DFT results

1. BaAuPuS3 in Cmcm: r2SCAN shifted to the HSE06 gap calculated absorption onset energy minus bandgap 0.40 eV, direct optical absorption onset E_onset at 10 μm⁻¹ 2.51 eV, direct optical absorption coefficient α at λ = 589 nm 0.30 per μm, ideal solar cell efficiency for a 0.5 μm thick absorber with direct absorption only 15.8 %
2. Ag2AuSr in R3m: r2SCAN magnitude of the Au quadrupole coupling constant 287 MHz, highest-frequency Au NQR line 144 MHz
3. Au4Mg5Zn4 in I4/m: r2SCAN Vzz(Au) 10.4 ×10²¹ V/m², EFG asymmetry parameter η at the Au site 0.42, magnitude of the Au quadrupole coupling constant 137 MHz, highest-frequency Au NQR line 70.6 MHz
4. orthorhombic copper germanide, neutral germanium-site vacancy, Ge-rich conditions: r2SCAN (remark: ends as Cu on Ge's site, 4.5 Å from a vacancy of Cu) change in total magnetic moment 0.0 μ_B
5. Ca2MgWO6 in P21/c, Nb on W's site, in the growth that favours it most: r2SCAN with HSE06 band edges formation energy E_f of the defect with charge 0 for a Fermi level at the top of the valence band 1.75 eV, formation energy E_f of the defect with charge -1 for a Fermi level at the top of the valence band 2.86 eV
6. Ge2IrRhZr2 in Pmc2_1: r2SCAN Vzz(Ir) -8.39 ×10²¹ V/m², EFG asymmetry parameter η at the Ir site 0.81, magnitude of the Ir quadrupole coupling constant 165 MHz, highest-frequency Ir NQR line 91.4 MHz
7. non-crystalline O-La-Al (20 at.% La and 20 at.% Al, balance O), copper interstitial, mean across sites: HSE06 (remark: this method failed its lab check; a learned potential made the glass) E(3+/+) - E_VBM 1.15 eV, E_CBM - E(3+/+) 4.12 eV
8. barium dititanate in C2: r2SCAN root-mean-square displacement of oxygen atoms along a at 298 K 0.079 angstrom, √⟨u_b²⟩ of O at 298 K 0.080 angstrom, r.m.s. amplitude of thermal vibration of O along the c-axis at T = 298 K 0.084 angstrom
9. AgF6RhTl in P312: r2SCAN net spin moment 0.11 μB/atom
10. Br6GdSc in C2: r2SCAN+rVV10 root-mean-square displacement of gadolinium atoms along a at 298 K 0.134 angstrom, √⟨u_b²⟩ of Gd at 298 K 0.131 angstrom, r.m.s. amplitude of thermal vibration of Gd along the c-axis at T = 298 K 0.170 angstrom, root-mean-square displacement of scandium atoms along a at 298 K 0.135 angstrom, √⟨u_b²⟩ of Sc at 298 K 0.133 angstrom, r.m.s. amplitude of thermal vibration of Sc along the c-axis at T = 298 K 0.143 angstrom
11. F2Li3MnO2 in Cmmm: r2SCAN minimum magnon velocity v_min 0.28 km/s
12. AlBaNbO5 in C2/c, tungsten-for-niobium substitution: r2SCAN with HSE06 band edges ZPL (h⁺ capture at q = 0) 3.75 eV, reorganisation energy λ for hole capture by a centre of charge 0 0.82 eV, mean phonon energy of the q → q + 1 hole-capture transition with q = 0 93 meV, emission peak energy for radiative hole capture in charge state 0 2.93 eV, photoluminescence linewidth at room temperature for recombination of a valence-band hole with the defect in charge state 0 0.67 eV